DFT results

Calculations on a surface O atom (bonded to 3 Al, and to W of the adsorbate; 0.1 Å above the adsorbate-free surface's top heavy atom) beside intact adsorbed W(NtBu)2(NMe2)2 on bare alpha-Al2O3 (0001) (at a coverage of 0.73/nm²) with r2SCAN+rVV10 yield a minimum O–Al bond length of 1.78 Å, a longest O–Al bond of 2.13 Å and a substrate–adsorbate bond distance d(O–W) of 2.40 Å.